Calculated properties

compound, symmetry, case, functional, remark, result
the aqueous equilibrium [MoO(OH)3(H2O)] + H4SiO4 ⇌ [MoO(H3SiO4)(OH)2(H2O)2], -, "ligand, in any protonation state: silicate", ωB97M-V/SMD//B3LYP-D4 with 12 explicit outer waters, "not checked against measurements, and ωB97M-V/SMD's mean absolute error on binding constants is 2.5 log units", log10 equilibrium constant (25 °C) -0.1; standard-state reaction Gibbs free energy (25 °C) 0.5 kJ mol⁻¹
sulfur replacing one titanium atom 2.8 Å below the C54 TiSi2(131) surface terminated by silicon and titanium, -, "axes a < b < c, S relaxes off the site", r2SCAN+rVV10 on rescaled rev-vdW-DF2 geometries, "the same calculation in rev-vdW-DF2 missed its lab check on pure metals; metastable, as a structure with a displaced host atom lies lower", formation energy of substitutional S on the Ti site relative to H2S(g) − H2(g) and Ti(s) 3.91 eV; energy change on moving the impurity to this site from an equivalent site 4.6 Å below the surface 0.11 eV
m-hafnium(IV) oxide, -, "nearest-neighbor Mg(Hf)–C(O) pair, charge 0, spin 1, on the O site with 3 Hf at a mean 2.08 Å, about C1 symmetry, nucleus: O with 3 Hf at 2.13 to 2.18 Å and 1 Mg at 2.29 Å, 2.68 Å from the atom with the most spin", DD-PBE0 on HSE06 geometries, the ground state is unsure, isotropic hyperfine parameter a for ¹⁷O -11.2 MHz; anisotropic part b of the ¹⁷O hyperfine interaction (A∥ = a_iso + 2b) -2.71 MHz; CQ(¹⁷O) 0.96 MHz; integrated spin magnetization in the atom's Voronoi volume 0.042 electrons
amorphous oxide with a metal composition of In:Ga:Zn = 2:1:3, -, "Zn atom (bonded to 4 O; 3.45 Å from the defect) at an O vacancy holding two H (charge +2; as one H on metal and a hydroxyl; the missing O was bonded to 1 Ga and 3 Zn; nearest metals Zn at 1.9 Å, Zn at 2.0 Å, Zn at 2.3 Å, Ga at 3.1 Å and Zn at 3.4 Å)", LAK on r2SCAN geometries, such values missed their lab check; a learned potential made the glass, ⁶⁷Zn C_Q 18.8 MHz
amorphous oxide with a metal composition of In:Ga:Zn = 1:1:4, -, "O atom (of a hydroxyl; neighbours Ga at 1.92 Å (which has 5 O), Zn at 2.00 Å (4 O), In at 2.35 Å (6 O); H at 1.008 Å; 1.01 Å from the defect) at interstitial H (charge +1; as a hydroxyl; nearest metals Zn at 2.4 Å, Ga at 2.4 Å, Zn at 2.6 Å, In at 2.7 Å and Ga at 2.8 Å), 1 eV broadening, energy scale calibrated to ZnO's measured peak", r2SCAN with a full core hole, such values missed their lab check; a learned potential made the glass; includes a lasting rearrangement of the glass, "O K-edge absorption onset at a cross section of 0.25 Mb 534.03 eV; spectral centroid Ec of the oxygen K-edge absorption in the range 528 to 548 eV 539.62 eV; 1st peak energy in O K-XANES (of 3 peaks) 535.7 eV; O K-edge XAS peak position (peak 2 of 3) 539.4 eV; E_peak (O K-edge absorption, peak 3 of 3) 546.7 eV"
periclase (magnesium monoxide), -, "nearest-neighbor N(O)–N(O) pair, charge +1, spin 1/2, about D2h symmetry, nucleus: O with 6 Mg at 2.05 to 2.19 Å, 2.78 Å from the atom with the most spin, mean of 4 alike", r2SCAN on HSE06 geometries, this charge is never the stable one, integrated spin magnetization in the atom's Voronoi volume 0.009 electrons
hydroxylated wurtzite ZnO(0001) (5.6 bridging OH/nm²), -, "surface Zn atom (bonded to 4 O; 1.3 Å below the adsorbate-free surface's top heavy atom) beside the adsorbed product of the step OH* + H2O2 → OOH* + H2O, coverage 0.92 per nm²", r2SCAN ΔSCF on r2SCAN+rVV10 geometries, the slab has an unscreened polarization field; the product may have lower forms, final-state (screening) contribution to the Zn 2p3/2 binding energy shift from the substrate line 0.22 eV
aluminum substituted on an Si site at the coincidence interface of tetragonal MoSi2(110) with ruthenium(0001), -, "one solute atom per 1.24 nm², matched at 7:19 surface cells, rotated by 4.2°, Ru strained by 1.6% and 1.3%", r²SCAN, "not checked against measurements; an idealized interface, with no sites tried inside the Ru; the conductor would break within itself first", "free-surface segregation energy (substitutional, bulk MoSi2 reference, solute on the MoSi2 fracture face, negative = binding) -0.26 eV"
bare (100) surface of TiN, -, "ordered monolayer of the amine C10H6F17N (R-NH2 → RNH2*, R = 1H,1H,2H,2H-perfluorodecyl), 3.2 molecules per nm², 2 per cell", optB88-vdW on rev-vdW-DF2 geometries, this kind of calculation missed its lab check; such changes were mostly too negative; noisy by about 0.05 eV, Φ_coated − Φ_uncoated -0.38 eV
MgZnSe2, P-4m2, "Na(i), an ordered alloy", DD-RSH-CAM, -, "shortest Na–Zn bond length, q = +1 2.73 Å"
"hydroxylated hexagonal La2O3(0001), with 10.0 OH per nm²", -, "reaction O-H* + WF6 → O-WF5* + HF (first ligand exchange), 1.20 nm² cell", HSE06-D3(BJ)//r2SCAN+rVV10, not checked against measurements; a more strongly bound state lies off this path; other bonds change too, E_ads before reaction (negative = bound) -3.38 eV
In-Ga-O in the amorphous phase (In:Ga at. ratio 1:1), -, "O atom (bonded to 2 In and 1 Ga; 3.01 Å from the defect) at interstitial H (charge -1; as H on metal; nearest metals Ga at 1.5 Å, In at 2.0 Å, In at 2.8 Å, Ga at 3.1 Å and In at 3.5 Å)", HSE06 on r2SCAN geometries, such values missed their lab check; a learned potential made the glass; usually not the lowest form at this charge, oxygen-17 quadrupolar coupling C_Q 5.71 MHz
InAl3P4, P-43m, "Re on In's site, an ordered alloy", r²SCAN, -, QTAIM charge of the Re atom with the defect in the +2 charge state 0.74 e; QTAIM charge of the Re atom with the defect in the +1 charge state 0.67 e; QTAIM charge of the Re atom with the defect in the 0 charge state 0.56 e; QTAIM charge of the Re atom with the defect in the -1 charge state 0.45 e
wurtzite aluminium nitride, -, "nearest-neighbor Y(Al)–Si(Al) pair, charge 0, spin 1/2, about C1 symmetry, nucleus: N with 1 Si at 1.81 Å and 3 Al at 1.90 to 1.96 Å, 1.81 Å from the atom with the most spin", HSE06, -, ¹⁴N Fermi contact hyperfine constant 46.7 MHz; ¹⁴N anisotropic hyperfine constant b (A∥ = a + 2b) 2.73 MHz; ¹⁴N nuclear quadrupole coupling constant 0.95 MHz; ηQ 0.39; integrated spin magnetization in the atom's Voronoi volume 0.080 electrons; s-orbital spin population in the atom's PAW sphere 0.015 electrons
rhombohedral (R3m) InGaZnO4 in which 4% of the Ga is replaced by W ([W] = 4.9×10²⁰ cm⁻³), -, "crystal with Ga and Zn in separate layers, periodic array of neutral dopants, at the undoped r2SCAN lattice, site symmetry 3m, no spin-orbit coupling", TASK on r2SCAN geometries, "not checked against measurements; another form is close in energy, and other methods may prefer it", projection of the CBM state onto W 0.5 %; CBM spin splitting (minority − majority) 0.023 eV
vacuum-separated ZrO2 (001) slab containing 6 cation layers and constructed from the monoclinic structure (space group P21/c), -, "2×1 cell, bare, doped with 2 N for O and 1 O vacancy per 54 Å² cell, dopants in the second cation layer", one-shot HSE06 on r2SCAN+rVV10 orbitals and geometries, not checked against measurements; includes a move of the O vacancy to the surface, solution energy with NH3 consumed and H2O released 2.696 eV per N